Within optB88-vdW, a neutral Nb vacancy in YNbO4 (space group P2/c) (24-atom cell) is found to have a net spin moment of the cell of 5 μB and a largest spin moment on one atom of 0.912 μB.

Within r2SCAN+rVV10, SbGaSe2Te (space group Pm, no. 6) (remark: doubtful: it includes the strain energy of another functional's geometry) is found to have an energy of formation of -0.3 eV per atom.